Crystal & Symmetry & Case & Theory & Remark & Result \\
\hline
Ta₄CoW₅ & P4/mmm, #123 & using the Ta₄NbW₅ cell parameters & PBEsol+DMFT & - & largest local d moment surviving at long times in the paramagnet 1.079 μB; largest instantaneous d-electron local moment 1.706 μB; mass enhancement m*/m 1.963 \\
MAX-phase Ti₂GaN & - & -0.8% [11̄00] uniaxial strain & MS1 & - & DOS within ~0.2 eV of EF 0.385 states/eV per atom \\
Si₄H₁₁NO₂Te & Pmn2₁, #31 & - & MACE-MPA-0+D3(BJ) (machine-learned potential) & doubtful: it relaxed to a cell whose proportions differ from the given one's by over 8% & E_form -0.16 eV per atom \\
TiGaBr₆ & R3̄, #148 & - & PBEsol+DMFT & - & largest local d moment surviving at long times in the paramagnet 0.386 μB; largest instantaneous d-electron local moment 1.451 μB; mass enhancement m*/m 1.367 \\
BaLaCuS₂Se & Cmcm, #63 & (100) plane strained biaxially by -1.5% & DFT-r2SCAN & - & lattice constant a 4.220 angstrom; unit-cell edge length b 13.57 angstrom; lattice parameter c 10.95 angstrom; density ρ 5.117 g/cm³; average nearest-neighbor distance 2.605 angstrom; shortest center-to-vertex distance in the La coordination polyhedron 2.891 angstrom \\
Sr₂WAgO₆ & C2/m, #12 & +1.2% [001] uniaxial strain & DFT-PBEsol & - & atomic volume 13.6 Å3/atom \\
Sn₆GeSi₅ & P3m1, #156 & - & PET-MAD-S 1.6 (machine-learned potential) & - & bulk modulus 56 GPa \\
Ti₂Co₂Ag & P4/mbm, #127 & - & DFT-PBEsol & - & DOS within ~0.2 eV of EF 0.664 states/eV per atom; shear modulus (VRH average) 73.16 GPa; E_VRH 192.3 GPa; elastic stiffness constant C11 264.7 GPa; elastic stiffness constant C12 145.2 GPa; elastic stiffness constant C13 107.3 GPa \\
Al₄N₃As & Cm, #8 & - & DFT-r2SCAN & - & E_form -1.02 eV per atom \\
Sb2Si3S9 & P63/m & - & r²SCAN+D3(BJ) & - & lattice constant a 8.409 angstrom; lattice parameter c 11.68 angstrom; density ρ 2.862 g/cm³; average nearest-neighbor distance 2.167 angstrom; shortest center-to-vertex distance in the Sb coordination polyhedron 2.483 angstrom; maximum distance from Sb to its first-shell neighbors 2.483 angstrom \\
KRuBi2O6 & R3 & -2.4% biaxial strain in the (0001) plane & DFT-PBEsol & - & computed Eg 0.00 eV \\
Ba₃SeO₆ & R3̄, #148 & - & SevenNet-l3i5 (machine-learned potential) & - & lowest zone-center optical phonon frequency (negative if imaginary) 72.28 1/cm \\